Simulation summary

Task: estimate the rev-vdW-DF2 result for the reaction Zr(CH3)2Cp2* + H* → Zr(CH3)Cp2* + CH4* on Al-terminated D023-ZrAl3(110) (remark: the barrier may be far too high, as the path may not begin at the reactant's lowest pose).
Answer: d(Zr–C) at the transition state for the bond being cleaved 2.52 Å, C···H distance in the TS geometry (bond making) 1.55 Å, magnitude of the imaginary vibrational wavenumber at the saddle point, slab kept rigid 990 cm⁻¹, Q_ads^TS (Bader, net) -0.45 e and ZPE(TS) − ZPE(reactant state) 0.02 eV